Calculated properties

HISS run on an O dangling bond (backed by two Al) with added H near the interface of amorphous Al2O3 on monolayer MoS2, 2.1 Å into the amorphous Al2O3 from interface 2 (remark: one site in one model; shallow levels aren't counted; a lower structure may be missing) finished: stable charge across the gap of monolayer MoS2 = 0.00 e
r2SCAN+rVV10 run on H interstitial near the amorphous HfO2/monolayer MoS2 interface, 5.4 Å into the amorphous HfO2 from interface 2, bonded to 1 O at charge +1, bonded to 3 Hf at charge -1 (remark: one site in one model; shallow levels aren't counted) finished: stable charge across the gap of monolayer MoS2 = 1 e